Calculated properties

r2SCAN run on amorphous mixed oxide of indium, gallium and zinc in the atomic proportions 2:1:3, O atom (bonded to 2 In and 2 Zn; 3.34 Å from the defect) at an O vacancy holding two H (charge +2; as one H on metal and a hydroxyl; the missing O was bonded to 4 In; nearest metals In at 2.2 Å, In at 2.2 Å, In at 2.5 Å, Zn at 3.0 Å and In at 3.1 Å) (remark: such values missed their lab check; a learned potential made the glass; includes a lasting rearrangement of the glass) finished: oxygen-17 quadrupolar coupling C_Q = 3.53 MHz, EFG asymmetry parameter η = 0.43
HSE06 on r²SCAN geometries run on amorphous In-Zn-O with In:Zn = 5:1, O atom (bonded to 3 In; 3.65 Å from the defect) at an O vacancy holding one H (charge -1; as H on metal; the missing O was bonded to 3 In; nearest metals In at 1.7 Å, In at 2.0 Å, In at 2.3 Å, In at 2.9 Å and Zn at 3.4 Å) (remark: such values missed their lab check; a learned potential made the glass; the structure isn't a minimum in HSE06; it may ionize in a larger cell; metals trap two of the electrons, and in HSE06 such forms are almost never as stable as charge +1) finished: oxygen-17 quadrupolar coupling C_Q = 3.80 MHz
r2SCAN run on low-density amorphous InGaZnO₄ (4.75 g/cm³), O atom (bonded to 2 In and 1 Ga; 3.88 Å from the defect) at an O vacancy with one H 4.3 Å away (charge +1; as H on metal; the missing O was bonded to 2 In and 1 Ga; the metals nearest to the vacant site are Ga at 1.9 Å, In at 2.4 Å, In at 2.9 Å, Zn at 3.3 Å and Zn at 4.0 Å) (remark: such values missed their lab check; a learned potential made the glass) finished: oxygen-17 quadrupolar coupling C_Q = 3.16 MHz, EFG asymmetry parameter η = 0.86
HSE06 on r²SCAN geometries run on amorphous Ga-Zn-O with Ga:Zn = 2:1, O atom (bonded to 3 Ga; 3.14 Å from the defect) at an O vacancy (charge 0; the missing O was bonded to 2 Ga and 1 Zn; nearest metals Ga at 1.4 Å, Ga at 1.7 Å, Zn at 2.1 Å, Ga at 3.5 Å and Ga at 3.8 Å) (remark: such values missed their lab check; a learned potential made the glass) finished: oxygen-17 quadrupolar coupling C_Q = 5.11 MHz
LAK on r²SCAN geometries run on amorphous In-Ga-O with In:Ga = 1:5, O atom (bonded to 3 Ga; 3.23 Å from the defect) at an O vacancy holding one H (charge +1; as H on metal; the missing O was bonded to 1 In and 2 Ga; nearest metals Ga at 1.9 Å, Ga at 2.1 Å, In at 2.2 Å, Ga at 3.6 Å and Ga at 3.6 Å) (remark: such values missed their lab check; a learned potential made the glass) finished: oxygen-17 quadrupolar coupling C_Q = 4.97 MHz
LAK on r²SCAN geometries run on amorphous Ga-Zn-O with Ga:Zn = 5:1, O atom (bonded to 3 Ga; 3.68 Å from the defect) at an O vacancy with two H 2.7 and 4.2 Å away (charge +2; as one H on metal and a hydroxyl; the missing O was bonded to 3 Ga; the metals nearest to the vacant site are Ga at 2.0 Å, Ga at 2.1 Å, Ga at 2.4 Å, Ga at 2.8 Å and Ga at 3.4 Å) (remark: such values missed their lab check; a learned potential made the glass) finished: oxygen-17 quadrupolar coupling C_Q = 4.43 MHz
HSE06 on r²SCAN geometries run on amorphous Ga-Zn-O with Ga:Zn = 1:1, O atom (bonded to 2 Ga and 1 Zn; 2.75 Å from the defect) at an O vacancy holding two H (charge 0; as two H on metals; the missing O was bonded to 2 Ga and 1 Zn; nearest metals Ga at 1.8 Å, Ga at 2.1 Å, Zn at 2.1 Å, Ga at 3.5 Å and Zn at 3.7 Å) (remark: such values missed their lab check; a learned potential made the glass) finished: oxygen-17 quadrupolar coupling C_Q = 4.54 MHz
HSE06 on r²SCAN geometries run on amorphous In-Zn-O with In:Zn = 1:5, O atom (bonded to 1 In and 3 Zn; 2.99 Å from the defect) at an O vacancy (charge 0; the missing O was bonded to 1 In and 3 Zn; nearest metals Zn at 1.3 Å, Zn at 1.5 Å, Zn at 2.1 Å, In at 2.6 Å and In at 3.4 Å) (remark: such values missed their lab check; a learned potential made the glass; includes a lasting rearrangement of the glass) finished: oxygen-17 quadrupolar coupling C_Q = 2.31 MHz
r2SCAN run on amorphous In-Zn oxide (In:Zn = 2:1), O atom (bonded to 4 In at 2.07 to 2.52 Å), defect-free, quenched sample 5 (remark: such values missed their lab check; a learned potential made the glass; the sign means little, as η is near 1) finished: oxygen-17 quadrupolar coupling C_Q = -3.60 MHz, EFG asymmetry parameter η = 0.96
HSE06 on r²SCAN geometries run on amorphous In-Ga-Zn oxide (In:Ga:Zn = 3:1:1), O atom (bonded to 3 In and 1 Ga at 1.86 to 2.65 Å), defect-free, quenched sample 6 (remark: such values missed their lab check; a learned potential made the glass; the sign means little, as η is near 1) finished: oxygen-17 quadrupolar coupling C_Q = 2.37 MHz
HSE06 on r²SCAN geometries run on amorphous In-Ga-Zn oxide (In:Ga:Zn = 1:4:1), O atom (bonded to 1 In and 2 Ga; 3.50 Å from the defect) at an O vacancy (charge +2; the missing O was bonded to 1 Ga and 2 Zn; nearest metals Ga at 2.2 Å, Zn at 2.4 Å, Zn at 2.6 Å, Ga at 3.2 Å and Ga at 3.5 Å) (remark: such values missed their lab check; a learned potential made the glass; includes a lasting rearrangement of the glass) finished: oxygen-17 quadrupolar coupling C_Q = 5.25 MHz
r2SCAN run on amorphous mixed oxide of indium, gallium and zinc in the atomic proportions 2:3:1, O atom (bonded to 2 In and 1 Ga; 3.09 Å from the defect) at interstitial H (charge +1; as a hydroxyl; nearest metals Ga at 2.5 Å, In at 2.6 Å, Ga at 2.7 Å, In at 2.9 Å and Ga at 2.9 Å) (remark: such values missed their lab check; a learned potential made the glass) finished: oxygen-17 quadrupolar coupling C_Q = 4.40 MHz, EFG asymmetry parameter η = 0.65
r2SCAN run on amorphous mixed oxide of indium, gallium and zinc in the atomic proportions 1:2:1, O atom (bonded to 1 In, 1 Ga and 1 Zn at 1.81 to 2.48 Å), undefected host, quenched structure no. 6 (remark: such values missed their lab check; a learned potential made the glass) finished: oxygen-17 quadrupolar coupling C_Q = -4.47 MHz, EFG asymmetry parameter η = 0.78
HSE06 on r²SCAN geometries run on amorphous In-Ga-O with In:Ga = 2:1, O atom (bonded to 3 In and 1 Ga at 1.83 to 2.45 Å), undefected host, quenched structure no. 7 (remark: such values missed their lab check; a learned potential made the glass) finished: oxygen-17 quadrupolar coupling C_Q = 2.99 MHz
HSE06 on r²SCAN geometries run on amorphous mixed oxide of indium, gallium and zinc in the atomic proportions 3:2:1, O atom (bonded to 1 In and 2 Ga at 1.87 to 2.21 Å), undefected host, quenched structure no. 7 (remark: such values missed their lab check; a learned potential made the glass) finished: oxygen-17 quadrupolar coupling C_Q = 5.88 MHz
LAK on r²SCAN geometries run on amorphous Ga-Zn-O with Ga:Zn = 1:2, O atom (bonded to 1 Ga and 3 Zn; 3.21 Å from the defect) at an O vacancy (charge 0; the missing O was bonded to 1 Ga and 2 Zn; nearest metals Zn at 1.6 Å, Zn at 1.6 Å, Ga at 1.6 Å, Zn at 3.3 Å and Zn at 3.4 Å) (remark: such values missed their lab check; a learned potential made the glass) finished: oxygen-17 quadrupolar coupling C_Q = -2.62 MHz
LAK on r²SCAN geometries run on amorphous In-Ga-O with In:Ga = 3:1, O atom (bonded to 2 In and 1 Ga; 4.00 Å from the defect) at interstitial H (charge +1; as a hydroxyl; nearest metals Ga at 2.2 Å, In at 2.6 Å, In at 2.6 Å, In at 2.7 Å and In at 2.7 Å) (remark: such values missed their lab check; a learned potential made the glass) finished: oxygen-17 quadrupolar coupling C_Q = 4.62 MHz
HSE06 on r²SCAN geometries run on amorphous mixed oxide of indium, gallium and zinc in the atomic proportions 1:3:6, O atom (bonded to 1 Ga and 2 Zn; to 1 Ga and 3 Zn without the defect; 1.77 Å from the defect) at interstitial H (charge +1; as a hydroxyl; nearest metals Zn at 2.3 Å, Zn at 2.4 Å, Zn at 2.5 Å, Zn at 2.6 Å and In at 2.8 Å) (remark: such values missed their lab check; a learned potential made the glass; includes a lasting rearrangement of the glass) finished: oxygen-17 quadrupolar coupling C_Q = 5.12 MHz
LAK on r²SCAN geometries run on amorphous mixed oxide of indium, gallium and zinc in the atomic proportions 1:3:2, O atom (bonded to 1 In, 2 Ga and 1 Zn; to 1 In, 1 Ga and 1 Zn without the defect; 2.48 Å from the defect) at an O vacancy holding one H (charge -1; as H on metal; the missing O was bonded to 2 Ga and 1 Zn; nearest metals Ga at 1.5 Å, Ga at 1.6 Å, Zn at 2.0 Å, Ga at 3.5 Å and Zn at 3.5 Å) (remark: such values missed their lab check; a learned potential made the glass; metals trap two of the electrons, and in HSE06 such forms are almost never as stable as charge +1) finished: oxygen-17 quadrupolar coupling C_Q = 1.99 MHz